Task: estimate the PET-OMAD-S (machine-learned potential) result for Ta2NbW5 (Cmmm, no. 65).
Answer: speed of sound (shear waves, polycrystal) 2.168 km/s and elastic-constant Debye temperature T_D 286.1 K